Computed values

When the reaction O-H* + ReF6 → O-ReF5* + HF (first ligand exchange) on α-cristobalite SiO2(101) with single silanols (one OH per surface Si) at 4.9 per nm² (surface supercell of 1.63 nm²) is calculated with r2SCAN+rVV10, the Bader charge of the reacting Re atom at the transition state is 3.21 e and the Bader charge of the reacting F atom at the transition state is -0.64 e.